Crystal & Space group & Case & Functional & Remark & Result \\
\hline
Rb3LuBr4Cl2 & P-1 & - & GGA-PBEsol & - & volume per atom 37 Å^3/atom \\
rhombohedral Sc4Au3In & R-3m & +2% biaxial strain parallel to (10-10) & PET-OMat-S (machine-learned potential) & without LO-TO splitting & top zone-centre optical mode 208 cm^-1 \\